First-principles data

At the r²SCAN+D3(BJ)-ATM level, Rh substituting for Cd in chalcopyrite CdSnP2 (space group I-42d) (1 in 8) shows a calculated electronic gap between occupied and empty levels of 0.000 eV.

According to PBE0-1/3, a neutral Ba vacancy (V_{Ba}) (12-fold site) in monoclinic CuBa2TeO6 (space group C2/m) (40-atom cell) has a calculated electronic gap between occupied and empty levels of 2.571 eV, a net μ_spin per cell of 4 Bohr magnetons and a largest atomic spin magnetic moment of 0.999 Bohr magnetons.

According to GGA-PBEsol, a neutral Cu-on-vanadium antisite defect (Cu_{V}) in tetragonal VCu3S4 (space group I-42m) (32-atom cell) has a calculated electronic gap between occupied and empty levels of 0.000 eV.

At the revTPSS level, a neutral Si vacancy (V_{Si}) (next to 1 C) in rhombohedral ordered Si3.5Ge1.5C2 (space group R3) (42-atom cell) shows a calculated electronic gap between occupied and empty levels of 0.103 eV.

According to WC, I substituting for Se in rock-salt SnSe (space group Fm-3m) (1 in 16) (remark: doubtful) has a calculated electronic gap between occupied and empty levels of 0.000 eV.

At the HSE level, a neutral In-on-Cu antisite in Cu4InSb (space group F-43m) (24-atom cell) shows a calculated electronic gap between occupied and empty levels of 0.000 eV.

According to optB88-vdW, a Te-on-P substitution (Te_{P}) (site 4 of 4) in monoclinic Al6NP4As (space group Pm) (1 in 8) has a calculated electronic gap between occupied and empty levels of 0.000 eV.

According to HSE, an atomically thin sheet of Mn3VTe8 (remark: doubtful: the moment doesn't fit the electron count, so bands are partly filled on this k-mesh) has a calculated electronic gap between occupied and empty levels of 0.000 eV and a largest atomic spin magnetic moment of 3.950 Bohr magnetons.

At the GW (G0W0@r²SCAN) level, a Cu-on-Al substitution (Cu_{Al}) in magnesium aluminate spinel (1 in 16) shows a calculated electronic gap between occupied and empty levels of 4.163 eV.

At the OFR2 level, an Ir-on-Co substitution (Ir_{Co}) in rhombohedral CuCo3Mg2O8 (space group R3m) (1 in 6) shows a calculated electronic gap between occupied and empty levels of 0.000 eV.

According to AM05, a neutral Mn-on-Se antisite defect (Mn_{Se}) in trigonal NiMnSe2O8 (space group P-3m1) (36-atom cell) (remark: not the ground state) has a calculated electronic gap between occupied and empty levels of 0.000 eV.

According to HSE, a neutral Zr-on-Ti antisite defect (Zr_{Ti}) in a sheet of ordered Zr0.25Ti0.75Se2 (36-atom cell) has a calculated electronic gap between occupied and empty levels of 0.397 eV.

According to optB88-vdW, orthorhombic Zn2CdSeTe2 (space group C222) has a calculated electronic gap between occupied and empty levels of 0.000 eV.

At the HSE level, an O-on-F substitution (O_{F}) in cubic CrLaF6 (space group Fm-3m) (1 in 24) shows a calculated electronic gap between occupied and empty levels of 2.576 eV, a net μ_spin per cell of 11 Bohr magnetons and a largest atomic spin magnetic moment of 2.854 Bohr magnetons.

According to BEEF-vdW, tetragonal Zn2Hg2SeTe3 (space group P-4m2) has a calculated electronic gap between occupied and empty levels of 0.000 eV.

At the r²SCAN level, a neutral O vacancy (V_{O}) (next to 1 Nb and 2 Ni) in tetragonal NbNiO4 (space group I4_1md) (36-atom cell) shows a calculated electronic gap between occupied and empty levels of 0.000 eV.